DFT results

Mg2Ga4Al in I4/mmm, No. 139; r²SCAN; average volume per atom: 19 Å^3/atom
Ni9O10 in P-1, No. 2; r²SCAN+U; average Bader charge of Ni: 1.33 e; average Bader charge of O: -1.20 e
Sc6Ni5Zn in Cmmm, No. 65; r²SCAN; imaginary part of the interband dielectric function at 3 eV: 12; imaginary part of the interband dielectric function at 5 eV: 9.0
KTlBr4 in Pnna, No. 52; r²SCAN+rVV10; average Bader charge of K: 0.86 e; average Bader charge of Tl: 1.09 e; average Bader charge of Br: -0.49 e
VCrRhPt in I-4m2; r²SCAN; d_NN(Cr–Rh): 2.69 angstrom; d_NN(V–Pt): 2.69 angstrom; d_NN(V–Rh): 2.69 angstrom
AgMn3I8 in C2/m, No. 12; r²SCAN+U+rVV10; average Bader charge of Ag: 0.43 e; average Bader charge of Mn: 1.21 e; average Bader charge of I: -0.51 e
CaMgAg2Au4 in R-3m, No. 166; r²SCAN (remark: elastically unstable); C11: 131 GPa; C12: 76.8 GPa; C13: 61.8 GPa; C33: 121 GPa; C44: 6.5 GPa; C14: -16.9 GPa
MgHfIn2 in P4/mmm, No. 123; r²SCAN; d_NN(Hf–In): 3.13 angstrom; nearest-neighbour Mg–Mg distance: 3.13 angstrom